RbLiPbBr$_4$ [P2$_1$/m] | r2SCAN+rVV10 shifted to the HSE06 gap | refractive index at 589 nm (along b): 1.96 | refractive index at 589 nm (nearly perpendicular to the bc plane): 2.01 | refractive index at 589 nm (at 9° from c): 2.05
LiCeTeSe [R3m] | r2SCAN+rVV10 shifted to the HSE06 gap | refractive index at 589 nm (across c): 2.65 | refractive index at 589 nm (along c): 2.54